Simulation summary

Si(100)-(2×1):Cl with one Cl on each dimer atom, etch step F(g) → F (on its neighbour Si), with the surface's Si-Si (the named bond) parted (the first reaction of F• near the Si-Si dimer bond of (*Si)2(*SiCl)SiCl), 1.18 nm^2 surface supercell; rev-vdW-DF2//r2SCAN+rVV10 (remark: r2SCAN+rVV10 missed its lab check on barriers; a barrierless path may exist; a lower path may exist; another bond may react more easily; its electronic state is in doubt; semilocal DFT tends to lower or remove radicals' barriers; the etchant has already bound at the start; the saddle covers only part of the step; the saddle may be that of another motion); reverse barrier 1.00 eV
AlN(10-10) passivated with a single NH2 on every outermost Al and a single H on every outermost N, etch step *Al + *NH2 + HCl(g) + H2O(g) → *Al-Cl + H2O(g) + NH3(g) (HCl turning NH2 into NH3, with H2O as the proton's relay), supercell cross-section 0.93 nm²; HSE06-D3(BJ)//r2SCAN+rVV10 (remark: not checked against measurements; a higher saddle may lie on the way; the saddle covers only a later part of the step; the saddle covers only part of the step); reverse barrier from the adsorbed products 0.82 eV
Ge dangling bond with mixed back-bonding (two Si, one Ge) near SiO2-covered relaxed Si0.5Ge0.5(001), 1.4 Å into the Si0.5Ge0.5 from interface 1, total charge 0, reaction: Ge-Cl + H2O → Ge-OH + HCl; r²SCAN (remark: one path at one site in one model; an end point may not be fully relaxed; the climb out of an intermediate well exceeds this barrier; more than one step, with one saddle converged; not checked against measurements); reverse barrier 0.08 eV
SiO2 on fully strained Si0.75Ge0.25(110) (a∥ = a_Si), Si dangling bond (backed by three Si, a centre of the Pb family) near the interface, 0.9 Å into the Si0.75Ge0.25 from interface 1, total charge 0, reaction: Si• + NH3 → Si-NH2 + H; LC-ωPBE (remark: one path at one site in one model; the bonds that change differ from those named; the released atom ends up bonded, not free; the products have a lower arrangement; not checked against measurements); reverse barrier 0.33 eV
near-interface V_O, SiO2 on the polar faces of GaN, 6.1 Å into the amorphous SiO2 from interface 1, the Ga face, (0001), of GaN against SiO2, total charge +1, reaction: Si-H-Si → Si-Si + H on a nearby anion; HSE06 (remark: one path at one site in one model; more than one step, with one saddle converged; the products have a lower arrangement; not checked against measurements); reverse barrier 0.74 eV
regular O atom near the interface of Al2O3 on cation-terminated In0.5Ga0.5As(001), 0.5 Å into the amorphous Al2O3 from interface 1, the upper cation-terminated (001) face of In0.5Ga0.5As against Al2O3, total charge +1, reaction: H in a bond of the channel → H on the interface's O; HSE06 (remark: one path at one site in one model; the bonds that change differ from those named; the products have a lower arrangement; not checked against measurements); reverse barrier 0.50 eV; reaction energy, ΔE 0.38 eV
α-cristobalite SiO2(101) surface with 4.9 single silanols/nm², etch step (*O)2HfF2 + H2O(g) → (*O)HfF2(OH) + *OH (H2O breaking the Hf-O back bond; once the site has reacted with 1 HF; Hf in place of the reacting Si atom; the site also has a dative bond to *OH), supercell cross-section 1.63 nm²; RPBE//r2SCAN+rVV10 (remark: r2SCAN+rVV10 missed its lab check on barriers); reverse barrier 0.07 eV
a-Si3N4 surface at coverages of 4.3 nm⁻² for NH2 and 4.3 nm⁻² for NH, etch step (*N)2(*NH)Si(NH2) + HCl(g) → (*N)2(*NH)SiCl + NH3(g) (HCl replacing NH2), Si site, reactant r(Si-N) = 1.71, 1.71, 1.81, 1.85 Å, rupture of the 1.71 Å bond, A_cell = 1.16 nm²; RPBE//r2SCAN+rVV10 (remark: r2SCAN+rVV10 missed its lab check on barriers; a higher saddle may lie on the way; its edge-sharing tetrahedra may be unusually reactive; one patch of a glass that a learned potential made; one site of one small amorphous model; the saddle covers only a later part of the step; the saddle covers only part of the step; the surface is metastable, as it has a lower form); reverse barrier from the adsorbed products 1.40 eV
otherwise clean Ge(001)-2×1, reaction CH3* → CH2* + H* (decomposition of an adsorbed fragment; the group's H moves to a surface Ge atom that is three or more bonds from its site) at the two atoms of one dimer (Ge-CH3 and Ge-H), 2.56 nm² cell; rev-vdW-DF2//r2SCAN+rVV10 (remark: r2SCAN+rVV10 missed its lab check on barriers; a lower path may exist; may be too high, as neighbouring dimers tilt alike at a saddle; other bonds change too); reverse barrier 1.82 eV